TiIrSi2 [Pmn21], (100) surface, 7.9 Å film by r2SCAN => near-Fermi-level density of states (DOS, window half-width ≈ 0.2 eV) 0.531 states/eV per atom
monoclinic MgIn2 intermetallic [C2/m], (0 1 0) slab, thickness t = 8.7 Å by PBEsol => near-Fermi-level density of states (DOS, window half-width ≈ 0.2 eV) 0.517 states/eV per atom
HfZrCN [P3m1], (11-20) surface, 9.6 Å film by PBE => near-Fermi-level density of states (DOS, window half-width ≈ 0.2 eV) 0.445 states/eV per atom
LiCu3 [I4/mmm], (100) surface, 3.6 Å film by PBEsol+D3(BJ) (remark: doubtful) => near-Fermi-level density of states (DOS, window half-width ≈ 0.2 eV) 0.269 states/eV per atom
tetragonal GaSb (gallium antimonide) [I-4m2], (1 0 0) slab, thickness t = 16.6 Å by r2SCAN => near-Fermi-level density of states (DOS, window half-width ≈ 0.2 eV) 0.401 states/eV per atom
orthorhombic Nb2AsP [Imm2] by PBE (remark: doubtful) => near-Fermi-level density of states (DOS, window half-width ≈ 0.2 eV) 0.172 states/eV per atom, mean Fermi velocity ⟨vF⟩ 3.123 10⁵ m/s
(1 0 0) orthorhombic titanium tantalum silicide TiTaSi2 surface [Immm], thickness t = 7.1 Å by PBEsol => near-Fermi-level density of states (DOS, window half-width ≈ 0.2 eV) 0.647 states/eV per atom
Si3Ge2Sn [P3m1] by PBEsol => near-Fermi-level density of states (DOS, window half-width ≈ 0.2 eV) 0.095 states/eV per atom, Hill shear modulus 41.84 GPa, Hill-averaged Young's modulus 105.1 GPa, elastic constant C11 129.2 GPa, elastic constant C12 46.10 GPa, elastic constant C13 36.88 GPa
trigonal AuCuSn2 intermetallic [P-3m1] by PBEsol => near-Fermi-level density of states (DOS, window half-width ≈ 0.2 eV) 0.321 states/eV per atom, mean Fermi velocity ⟨vF⟩ 11.34 10⁵ m/s
tetragonal LiFeAs (lithium iron arsenide) [P4/nmm], (1 0 0) slab, thickness t = 5.7 Å by PBE (remark: doubtful) => near-Fermi-level density of states (DOS, window half-width ≈ 0.2 eV) 0.617 states/eV per atom
trigonal Pt2Rh intermetallic [P-3m1], (0001) slab, thickness t = 6.8 Å by WC => near-Fermi-level density of states (DOS, window half-width ≈ 0.2 eV) 2.213 states/eV per atom
(11-20) trigonal Si3CGe2 surface [P3m1], thickness t = 7.3 Å by PBE => near-Fermi-level density of states (DOS, window half-width ≈ 0.2 eV) 0.228 states/eV per atom